Q: What does hybrid DFT (HSE06) give for cubic Rb₂CuScCl₆ (Fm-3m)?
A: The calculated band gap is 3.7 eV.

Task: estimate the hybrid DFT (HSE06) result for rhombohedral Ac₃SbTe₃ (R3c).
Answer: calculated band gap 1.3 eV

Task: estimate the hybrid DFT (HSE06) result for orthorhombic ScAl₂N₃ (Cmc2₁).
Answer: calculated band gap 4.2 eV

Task: estimate the DD-RSH-CAM with spin-orbit coupling result for cubic Cs₂PoBr₆ (Fm-3m).
Answer: calculated band gap 3.3 eV

Q: What does DD-r2SCANH give for tetragonal KNaO (P4/nmm)?
A: The calculated band gap is 5.7 eV.

Task: estimate the r2SCAN+rVV10 result for orthorhombic SrNi₃Zn₅ (Cmcm) (without spin polarization).
Answer: calculated band gap 0.0 eV

Q: What does hybrid DFT (HSE06) give for triclinic HgSc₂Se₄ (P-1)?
A: The calculated band gap is 1.4 eV.

Task: estimate the DFT (r2SCAN) result for trigonal Na₂U₃F₁₂ (P3).
Answer: calculated band gap 0.0 eV

Q: What does hybrid DFT (HSE06) give for hexagonal TlYS₂ (P6₃/mmc)?
A: The calculated band gap is 2.1 eV.

Q: What does hybrid DFT (HSE06) give for cubic HfAuAl (F-43m)?
A: The calculated band gap is 0.9 eV.

Q: What does DFT (PBE) give for orthorhombic V₃NiN (Cmcm)?
A: The calculated band gap is 0.0 eV.

Q: What does r2SCAN+rVV10 give for Na2HfTeO6 (R-3)?
A: The calculated band gap is 3.8 eV.

Task: estimate the HSEsol result for stannite-type Cu₂MgSnSe₄.
Answer: calculated band gap 1.0 eV

Task: estimate the DFT (r2SCAN) result for rhombohedral TlNi₃AlO₈ (R-3m).
Answer: calculated band gap 1.2 eV

Q: What does HSEsol give for tetragonal LiGaGeS₄ (I-4)?
A: The calculated band gap is 3.9 eV.

Task: estimate the hybrid DFT (HSE06) result for monoclinic Cs₂Ba₃I₈ (C2).
Answer: calculated band gap 4.6 eV

Q: What does hybrid DFT (HSE06) give for trigonal Pb₃Te₂Se (P-3m1)?
A: The calculated band gap is 1.0 eV.

Q: What does hybrid DFT (HSE06) give for hexagonal BiTeF (P6₃mc)?
A: The calculated band gap is 1.6 eV.

Task: estimate the hybrid DFT (HSE06) result for CsLiZnO2 (I-4m2).
Answer: calculated band gap 4.1 eV

Q: What does hybrid DFT (HSE06) give for hexagonal BaIn₂As₂ (P6₃/mmc)?
A: The calculated band gap is 0.1 eV.

Task: estimate the HSE06+D3 result for rhombohedral SrClF (R-3m).
Answer: calculated band gap 6.9 eV

Task: estimate the r2SCAN+U result for tetragonal RbCoF₄ (P4/mmm).
Answer: calculated band gap 2.8 eV

Q: What does hybrid DFT (HSE06) give for monoclinic Na₂SnS₃ (C2/m)?
A: The calculated band gap is 2.5 eV.

Task: estimate the DFT (r2SCAN) result for rhombohedral VMoCr₂Ge (R3m).
Answer: calculated band gap 0.0 eV